We ran TASK on interstitially incorporated O close to where the Al2O3 film meets the 4H-SiC(0001) substrate (0.4 Å into the amorphous Al2O3 from interface 2, the C face, (000-1), of 4H-SiC against Al2O3, bonded to 3 Si at charge +2, bonded to 2 Al + 1 C at charge -2) (remark: one site in one model; a metastable level in HSE06; includes a wider rearrangement of the stack; the defect moves or rebonds away from this site; its depth differs with its charge; the same calculation in HSE06 missed its lab check) and found that its thermodynamic transition level ε(+2/+1) relative to the 4H-SiC valence band maximum is 1.77 eV and its thermodynamic transition level ε(+1/0) relative to the 4H-SiC valence band maximum is 1.12 eV.
When Si on C's site near the interface of nitrided SiO2 on the polar faces of 4H-SiC (0.4 Å into the 4H-SiC from interface 2, the C face, (000-1), of 4H-SiC against nitrided SiO2, at a site bonded to 1 O + 3 Si) is calculated with HSE06 (remark: one site in one model; one charge is only metastable; a charge may be bound only by the small cell; this method missed its lab check), the thermodynamic transition level ε(0/-1) relative to the 4H-SiC valence band maximum is 3.65 eV, the 0/-1 transition level below the CBM of 4H-SiC is -0.51 eV, the (0/-1) charge transition level above the VBM of amorphous SiO2 is 5.92 eV, the conduction band minimum of amorphous SiO2 minus the (0/-1) charge transition level is 1.55 eV, the thermodynamic transition level ε(-1/-2) relative to the 4H-SiC valence band maximum is 3.98 eV and the -1/-2 transition level below the CBM of 4H-SiC is -0.85 eV.